{"formula": "CGeHf3", "sg": "Cmcm", "xc": "phonons alone in r2SCAN, at 300 K", "mean free path of conduction electrons at 300 K with the r2SCAN meta-GGA [nm]": 5.5}
{"formula": "Mo13Ti3", "sg": "Amm2", "xc": "r2SCAN+rVV10", "calculated VBM–CBM gap [eV]": 0.00}
{"formula": "neodymium hafnium oxide pyrochlore", "xc": "DFT-r2SCAN", "remark": "4f moments left out", "net spin moment [Bohr magnetons per atom]": 0.00}
{"formula": "Ag5Li5Mg2", "sg": "C2/m", "xc": "DFT-r2SCAN", "K0 [GPa]": 44}
{"formula": "GaAl2N3", "sg": "Cmc21", "xc": "DFT-r2SCAN", "volume per atom [Å3/atom]": 10.7}
{"formula": "Ag3S4Ta", "sg": "P-43m", "xc": "DFT-HSE06", "net spin moment [Bohr magnetons per atom]": 0.00}
{"formula": "L12 trinickel silicide", "xc": "anisotropic Eliashberg theory in r2SCAN", "anisotropic Eliashberg Tc (r2SCAN, with any spin-orbit correction) [K]": 0.0}
{"formula": "Be2SeTe", "sg": "I-42d", "xc": "DFT-r2SCAN", "K0 [GPa]": 68}
{"formula": "YB6", "sg": "Pm-3m", "xc": "DFT-r2SCAN", "1/α at 30.4 nm (TDDFT) [nm]": 32.0, "1/α at 58.4 nm (TDDFT) [nm]": 11.4, "TDDFT reflectance at 30.4 nm [%]": 1.45, "TDDFT reflectance at 58.4 nm [%]": 12.2}
{"formula": "(001)-oriented HgTm2 surface", "sg": "Pnma", "xc": "r2SCAN+rVV10", "E_vac − EF [eV]": 3.45}
{"formula": "BeIn2O4", "sg": "Pnma", "xc": "AMSET without the carriers' screening of phonons (r2SCAN's bands fitted to HSE06's, with spin-orbit coupling)", "relative contribution of polar optical phonons to electron scattering in the pure crystal at 900 K [%]": 99, "AMSET n-type PF_best/PF_worst at 900 K and the optimal doping for the best axis": 1.2, "peak n-type thermoelectric power factor S²σ at 900 K along the most favorable axis, from AMSET [μW/(cm K²)]": 2.9, "σ (AMSET, ne = 10¹⁹ cm⁻³, T = 900 K) [S/cm]": 21, "AMSET-calculated mobility at 900 K for an electron concentration of 10¹⁹ cm⁻³ [cm²/Vs]": 13}
{"formula": "(0001)-oriented HfO6SbSc surface", "sg": "P312", "xc": "DFT-r2SCAN", "E_surf [J m⁻²]": 0.96}
{"formula": "Pt3Te2", "sg": "R32", "xc": "DFT-r2SCAN", "photon-energy span of the hyperbolic band [eV]": 0.00, "C* value in CIELAB colour space": 7, "L* colour parameter": 79, "colour coordinate a*": 0.00, "b* value": 7, "minimum principal-axis plasma energy ħω_p,min [eV]": 3.75}
{"formula": "H2Li3", "sg": "R-3m", "xc": "r2SCAN+rVV10", "transparency bandwidth above the lowest plasmon energy [eV]": 0.63, "photon-energy span of the hyperbolic band [eV]": 1.00, "C* value in CIELAB colour space": 41, "L* colour parameter": 47, "colour coordinate a*": 40, "b* value": 12}
{"formula": "O8Sn3Zn2", "sg": "P4332", "xc": "MPB, on r2SCAN with the gap of HSE06", "min. wavelength for anomalous dispersion (negative β2) in a waveguide [nm]": 714}
{"formula": "HfZr5Si4", "sg": "P4/m", "case": "(310) surface", "xc": "DFT-r2SCAN", "E_surf [J m⁻²]": 2.17}